DFT results

| Compound | Symmetry | Functional | Remark | Formation energy from the elements [eV per atom] |
|---|---|---|---|---|
| Y4CSn2 | I4/mmm | HSE06 hybrid DFT | doubtful: it includes the strain energy of another functional's geometry | -0.85 |
| KAlTe2 | I4/mcm | r2SCAN meta-GGA | - | -0.96 |
| ScAl2P6 | P6/mmm | r2SCAN meta-GGA | - | 0.11 |
| NaRuFeP2 | I-4m2 | GGA-PBEsol | - | -0.57 |